{"formula": "cubic dicalcium plumbide", "sg": "Fm-3m, #225", "case": "temperature: 300, doping: 20", "xc": "a relaxation time of 10 fs in r²SCAN with spin-orbit coupling", "(S²σ)_max for electron doping (CRTA, τ = 10 fs, T = 300 K) [μW/(cm K²)]": 7.5, "peak thermoelectric power factor (PF) for holes at 300 K with a constant relaxation time of 10 fs [μW/(cm K²)]": 19.2}